First-principles data

[r2SCAN+D3(BJ)-ATM] SrCu2SiS4 (I-42m, no. 121) (remark: without LO-TO splitting): ω_max(Γ) = 527 cm⁻¹
[HSE06 hybrid DFT] Ba2ScBiO6 (R-3, no. 148), +2% biaxial strain in the (0001) plane (remark: doubtful): strain energy per atom = 10.07 meV atom⁻¹, average in-plane normal stress (+ tensile, − compressive) = 5.387 GPa
[r2SCAN meta-GGA] Nb2Ta3 (C2/m): mean atomic volume = 18.1 Å³/atom
[HSE06 hybrid DFT] B5P3NSb (R3m, no. 160): mean density of states in a window of roughly ±0.2 eV centred on E_F = 0.028 states/eV per atom
[HSE06 hybrid DFT] RbLiPtF6 (P312, no. 149): E_f = -2.26 eV per atom
[PET-MAD-S 1.6 (machine-learned potential)] ordered InP0.75Sb0.25 (Amm2, no. 38): E_f = -0.29 eV per atom
[optB86b-vdW] Ti3C2N (I4/mmm): E_f = -1.33 eV per atom
[evGW@r2SCAN] Na2SrSiO4 (I-42m, no. 121): calculated electronic band gap = 7.48 eV